DFT results

- ZnO, F–N defect pair (FO–NO), charge +1, Cs symmetry, atom: the defect's F, with 4 Zn as neighbours: r2SCAN largest principal self-force constant with all other atoms frozen 4.94 eV/Å², on-site force constant along the intermediate principal axis (all other atoms fixed) 4.80 eV/Å², on-site force constant along the softest direction (all other atoms fixed) 3.45 eV/Å²
- amorphous Ga-Zn oxide (Ga:Zn = 2:1), O atom (bonded to 2 Ga and 1 Zn; 3.68 Å from the defect) at interstitial H (charge -1; as a hydroxyl; nearest metals Zn at 2.4 Å, Ga at 2.4 Å, Ga at 2.4 Å, Zn at 2.5 Å and Ga at 2.6 Å): r2SCAN (remark: not checked against measurements; a learned potential made the glass; metals trap two of the electrons; includes a lasting rearrangement of the glass; without the cell's charged background, about 0.2 eV higher per unit of positive charge; with the core hole its sign may differ) ΔEB(O 1s, initial state) with respect to the pristine-film O average 0.16 eV, initial-state O 1s core-level binding energy shift relative to the same atom in the defect-free structure 0.32 eV
- Si(100)-(2×1), with one H on each dimer atom, etch step (*Si)2(*SiH)Si• + C2F6(g) → (*Si)2(*SiH)SiF + CF3(CF2)(g) (the dangling bond taking F from C2F6), 1.18 nm² cell: HSE06-D3(BJ)//r2SCAN+rVV10 with a ωB97M-V cluster correction (remark: r2SCAN+rVV10 missed its lab check on barriers; semilocal DFT tends to lower or remove radicals' barriers) barrier height ΔE‡ above the adsorbed pre-reaction complex 1.48 eV, E(TS) − E(separated reactants) 1.28 eV, E(TS) − E(adsorbed products) 1.92 eV, overall activation energy (maximum energy rise from any state to any later state, desorption included) 1.48 eV
- a shorted capacitor of polar (Pca21) HfO2 (001) between Ti-ended TiN(111) electrodes, 8 cation planes thick, rock-salt TiN strained to fit the film, abrupt single-domain model, polarization counted from cubic fluorite, with 1/2 O added for each outermost cation at its top interface, polarized toward the top interface: r2SCAN+rVV10 (remark: not checked against measurements) ratio of the out-of-plane polarization in the middle of the film to that of the bulk 95 %
- gas-phase dissociation ZrH(vinyl)3⁺ (rearranged) → Zr(vinyl)3⁺ (rearranged) + H: ωB97M-V//ωB97X-D3(BJ) (remark: not checked against measurements) ΔE_diss(0 K) 2.80 eV
- bare Ir(111), ordered monolayer of the phosphonic acid C18H39O3P (R-PO(OH)2 → RPO3* + H2, R = octadecyl), 3.93 molecules per nm², 1 per cell: rev-vdW-DF2 (remark: this kind of calculation missed its lab check; such changes were mostly too negative) overlayer-induced change in work function ΔW -1.73 eV
- amorphous SiO2 surface at a coverage of 4.1 OH per nm², C atom (in a molecule with no bond to the surface; bonded to H and 2 C; one of 4 alike) of intact adsorbed benzotriazole, surface concentration Γ = 0.69 nm⁻²: r2SCAN ΔSCF on r2SCAN+rVV10 geometries (remark: not checked against measurements; one small patch, and a learned potential made the glass; the surface is metastable, as it has a lower form) core-level C 1s binding-energy shift (relative to C bonded to H and 2 C in gaseous benzotriazole, a mean over 4 such atoms) -0.56 eV, initial-state part of the C 1s shift (relative to C bonded to H and 2 C in gaseous benzotriazole, a mean over 4 such atoms) 0.24 eV, final-state (screening) part of the C 1s shift (relative to C bonded to H and 2 C in gaseous benzotriazole, a mean over 4 such atoms) -0.80 eV
- amorphous In-Ga-Zn-O (In:Ga:Zn = 1:4:1), O atom (bonded to 3 Ga and 1 Zn at 1.84 to 2.19 Å), pristine structure from quench run 4: HSE06 on r2SCAN geometries (remark: such values missed their lab check; a learned potential made the glass) oxygen-17 quadrupolar coupling C_Q 3.57 MHz
- gas-phase ligand exchange Rh(MeCp)(chd) + Al(CH3)3 → Rh(CH3)(chd) + Al(MeCp)(CH3)2, chd: 1,3-cyclohexadiene: transition-state theory with Eckart tunneling on PBE0-D3(BJ)//ωB97X-D3(BJ) (remark: not checked against measurements; in ωB97M-V at 300 °C it's limited by the products' separation, so only an upper bound) log10 of the bimolecular rate constant in cm³/(molecule·s) at 100 °C (high-pressure limit) -34.0, log10 of the bimolecular rate constant in cm³/(molecule·s) at 200 °C (high-pressure limit) -28.5, log10 of the bimolecular rate constant in cm³/(molecule·s) at 300 °C (high-pressure limit) -24.9, log10 of the bimolecular rate constant in cm³/(molecule·s) at 400 °C (high-pressure limit) -22.4
- AlSb, Cu interstitial (Cu_i), q = +1, defect density 1×10²⁰ cm⁻³, without phonon-carrier scattering: PBEsol (partly with r2SCAN force constants) + T-matrix and Boltzmann transport (remark: the same calculation in r2SCAN missed its lab check on dopants that give free carriers; the defect's scattering is probably a little low; rough, as an atom is too loosely held to be harmonic) relative reduction in κph (300 K) 41 %, Δ(1/κ) at 300 K 17 m K/kW
- amorphous In-Zn oxide (In:Zn = 1:2), Zn atom (bonded to 4 O at 1.90 to 2.15 Å), defect-free, quenched sample 4: r2SCAN (remark: such values missed their lab check; a learned potential made the glass) electric quadrupole interaction constant C_Q(⁶⁷Zn) 27.1 MHz, ηQ 0.54
- gas-phase ion-pair formation e⁻ + SbMe2(NEtMe) → SbMe2⁻ + NEtMe⁺ (rearranged) + e⁻: r2SCAN-D4//ωB97X-D3(BJ) (remark: not checked against measurements) thermochemical threshold at 0 K 6.56 eV
- electrically neutral 180° domain boundary in monolayer PbGeTe2 (SnS type) whose upper half holds Ge and Te and lower half Pb and Te, started on a row with a lower metal, two walls per 6 cells: PBEsol (remark: not checked against measurements; the wall may be at a saddle, and functionals differ widely) domain wall formation energy (< 0 when stripe domains are lower in energy) 26.38 meV/Å, maximum polar displacement within a domain as a fraction of the single-domain value 0.97
- alpha-Al2O3, Hf–Zr defect pair (HfAl–ZrAl), q = 0: r2SCAN (remark: such values missed their lab check) initial-state EB(defective) − EB(pristine) for O 1s, averaged over 3 atoms 1.7 Å from the defect center -0.03 eV, average initial-state O 1s core-level shift (CLS, binding-energy scale) from pristine bulk for 3 atoms in the shell 2.9 Å from the defect center, lower in value of the shell's 2 environments -0.13 eV, average initial-state O 1s core-level shift (CLS, binding-energy scale) from pristine bulk for 3 atoms in the shell 2.9 Å from the defect center, higher in value of the shell's 2 environments 0.00 eV, initial-state EB(defective) − EB(pristine) for O 1s, averaged over 2 atoms 4.6 Å from the defect center 0.07 eV, initial-state EB(defective) − EB(pristine) for O 1s, averaged over 3 atoms 5.9 Å from the defect center 0.08 eV
- oxidative addition reaction PtCl2(CO) + HBr → PtHBrCl2(CO) in the gas phase: ωB97M-V//ωB97X-D3(BJ) (remark: this method missed its lab check on transition metals' reaction enthalpies) reaction enthalpy ΔHr (298 K) -20.3 kJ/mol, ΔGr at 1 bar and 100 °C 30.8 kJ/mol, ΔGr at 1 bar and 200 °C 44.6 kJ/mol, ΔGr at 1 bar and 300 °C 58.2 kJ/mol, ΔGr at 1 bar and 400 °C 71.6 kJ/mol
- amorphous In2O3, O atom (bonded to 4 In; 3.64 Å from the defect) at an O vacancy (charge 0; the missing O was bonded to 4 In; nearest metals In at 1.9 Å, In at 2.1 Å, In at 2.3 Å, In at 2.8 Å and In at 3.9 Å): r2SCAN (remark: such values missed their lab check; a learned potential made the glass; the structure isn't a minimum in HSE06; it may ionize in a larger cell) oxygen-17 quadrupolar coupling C_Q 2.14 MHz, ηQ 0.46